First-principles data

Within r2SCAN+rVV10, a free-standing (001) film of 4 cation layers cut from polar orthorhombic (Pca21) HfO2 (polar axis c, in-plane lattice relaxed, with areas as cut, bare, faces named by its polarization as cut) (remark: not checked against measurements; the film left that phase as it relaxed, and what it became depends on the search) is found to have an out-of-plane distance between metal-ion layers 1 and 2, numbered from the positively poled face of 2.489 angstrom, an out-of-plane distance between metal-ion layers 2 and 3, numbered from the positively poled face of 2.840 angstrom and an out-of-plane distance between metal-ion layers 3 and 4, numbered from the positively poled face of 2.489 angstrom.
Within RPBE, atomic Br adsorbed on bare CoSi2(111), ending in a Si-Co-Si trilayer (coverage 0.91 per nm²) is found to have a shortest Br-Si bond length between adsorbate and surface of 2.40 angstrom.
The γ-line for a rigid shift of 1/2[110] on the (001) plane of scandium trialuminide (Al3Sc) (Pm-3m) (between atomic planes 2.04 Å apart) was studied in r2SCAN meta-GGA (remark: not checked against measurements), where its unstable stacking-fault energy, relaxed only along the normal equals 1143 mJ/m², its u_max/u_slip on the γ-line, with relaxation only perpendicular to the slip plane equals 0.5, its ideal shear strength (atoms relaxed only normal to the slip plane) equals 12.66 GPa and its γ-surface energy at the full slip vector, atoms relaxed only perpendicular to the slip plane equals 367 mJ/m².
A Ga atom (bonded to 4 O; 3.63 Å from the defect) at an O vacancy holding one H (charge +1; as H on metal; the missing O was bonded to 1 In, 1 Ga and 2 Zn; nearest metals Zn at 2.0 Å, Zn at 2.0 Å, In at 2.2 Å, Ga at 2.5 Å and Zn at 3.4 Å) in amorphous mixed oxide of indium, gallium and zinc in the atomic proportions 1:1:2 was studied in r2SCAN meta-GGA (remark: such values missed their lab check; a learned potential made the glass), where its ⁷¹Ga quadrupole coupling constant (C_Q) equals 11.1 MHz and its asymmetry ηQ of the quadrupole coupling tensor equals 0.84.
An O atom (bonded to 2 Ga and 1 Zn; 3.17 Å from the defect) at interstitial H (charge -1; as a hydroxyl; nearest metals Zn at 2.4 Å, Ga at 2.5 Å, Ga at 2.7 Å, Zn at 2.9 Å and Zn at 2.9 Å) in a-InGaZnO4 was studied in r2SCAN meta-GGA (remark: such values missed their lab check; a learned potential made the glass; it may ionize in a larger cell; metals trap two of the electrons, and in HSE06 such forms are almost never as stable as charge +1), where its ¹⁷O NMR quadrupolar coupling parameter C_Q equals -4.10 MHz and its asymmetry ηQ of the quadrupole coupling tensor equals 0.61.
Within r2SCAN meta-GGA, one impact of a neutral 25 eV F atom on clean (110) surface of tungsten (incident along the normal, aimed at a point 0.1 Å from the highest W atom, on a line that passes 0.10 Å from W at the top and 1.48 Å from W 2.1 Å below the top, slab at 0 K, at the moment of the greatest force on the projectile) (remark: not checked against measurements; the pseudopotentials make the closest collision's repulsion too high; one trajectory, not a mean) is found to have a potential energy referenced to the undisturbed surface and a distant projectile of 22.93 eV.
Within r2SCAN+rVV10 on rescaled rev-vdW-DF2 geometries, subsurface interstitial N under the Mo(110) surface (the most weakly bound atom of an adsorbed layer of 5.3 N atoms/nm² (3 per cell), with the others left on the surface, most stable site 2.15 to 4.3 Å deep) (remark: the same calculation in rev-vdW-DF2 missed its lab check on pure metals) is found to have an energy relative to the adsorbed state N* of 1.71 eV.
The initial uptake of MoCl5 after the inhibitor pyridine (100 Pa; a layer with a one-molecule gap in each cell wherever it stays) on clean Mo(110) versus hydroxylated monoclinic ZrO2(-111) with bridging OH at 4.5 per nm² (precursor at 10 Pa) was studied in transition-state theory on optB88-vdW//r2SCAN+rVV10 (no better than guessing on published processes) (remark: r2SCAN+rVV10 missed its lab check on sticking probabilities; first steps on ideal surfaces, not a film's selectivity; this approach missed its lab check on selectivity; uptake on Mo(110) may be too high; uptake on ZrO2 may be too high), where its log10 uptake rate on Mo(110) minus log10 uptake rate on ZrO2 at 250 °C equals 0.0 and its log10 uptake rate on Mo(110) minus log10 uptake rate on ZrO2 at 400 °C equals -0.1.
A neutral As atom on Ge's site in clean Ge(111)-(2×2) with adatoms (1.66 nm² cell) was studied in RPBE//r2SCAN+rVV10 (remark: r2SCAN+rVV10 missed its lab check; its electronic state is in doubt), where its segregation energy from the sixth atomic layer to the top atomic layer (a site that bears an adatom) (negative if favourable) equals -0.58 eV.
Within r2SCAN meta-GGA, polar orthorhombic (Pca21) HfO2 with Sc on 6.25% of the cation sites and W on 3.12% of the cation sites (stress-free, one quasi-random Hf29Sc2WO64 cell, single domain, axis 1 the long one and 3 along the polarization as counted from fluorite) (remark: not checked against measurements) is found to have a C44 of 94 GPa, a C55 of 88 GPa and a C66 of 131 GPa.
Within a mean-field microkinetic model on RPBE//rev-vdW-DF2 (worse than guessing on published processes), thermal ALD of PtSi on Si-terminated PtSi(011) (axes b < a < c) from Pt(acac)2, then Si2Cl6, then H2 (doses: 10 Pa for 2 s then 100 Pa for 10 s then 100 Pa for 10 s, with 5 s purges, acac: acetylacetonate) (remark: this model missed its lab check; the model has no sink for the precursor's carbon, so any that stays limits growth; saturation is unsure, as dense layers rebuild the surface; no growth of PtSi; that may be false, as this functional puts deposition too far uphill) is found to have a net areal density of Pt atoms added per cycle at 100 °C of 0.00 atoms/nm², a net areal density of Si atoms added per cycle at 100 °C of 0.00 atoms/nm², a net areal density of Pt atoms added per cycle at 200 °C of 0.00 atoms/nm², a net areal density of Si atoms added per cycle at 200 °C of 0.00 atoms/nm², a net areal density of Pt atoms added per cycle at 300 °C of 0.00 atoms/nm² and a net areal density of Si atoms added per cycle at 300 °C of 0.00 atoms/nm².
Within transition-state theory on optB88-vdW//r2SCAN+rVV10, tricarbonyl(trimethylenemethane)ruthenium adsorbed on a full inhibitor layer of aniline (bound by aniline → C6H6N* + ½ H2; 2.0 per nm²), less one molecule per cell, on clean cobalt (0001) surface (1.47 nm² cell, gas at 10 Pa) (remark: not checked against measurements; with estimated vibrations) is found to have a log10 θeq of the intact molecule at 250 °C, neglecting reactions of -7.7.